[r2SCAN+rVV10] short-circuited Ir(111)/Hf₀.₅Zr₀.₅O₂(111)/Ir(111) capacitor with the film in the ferroelectric Pca2_1 phase, 8 cation planes thick, ordered alloy, fcc Ir strained to fit the film, abrupt single-domain model, polarization counted from cubic fluorite, at the interface that the polarization points toward (remark: not checked against measurements): areal density of contacts from the film's Hf to the electrode's Ir = 13.3 per nm², shortest length of contacts from the film's Hf to the electrode's Ir = 2.95 Å, mean length of contacts from the film's Hf to the electrode's Ir = 3.28 Å
[r2SCAN+rVV10] shorted FeCAP made of (001)-oriented Pca21 HfO₂ and (100)-oriented, oxygen-terminated IrO₂ electrodes, 8 cation planes thick, rutile IrO2 strained to fit the film, abrupt single-domain model, polarization counted from cubic fluorite, at the interface that the polarization points away from (remark: not checked against measurements; the electrode is strained by up to 5.1%; the film became distorted at an interface; the film reconstructed here): areal density of contacts from the film's Hf to the electrode's Ir = 14.0 per nm², shortest length of contacts from the film's Hf to the electrode's Ir = 2.89 Å, mean length of contacts from the film's Hf to the electrode's Ir = 3.31 Å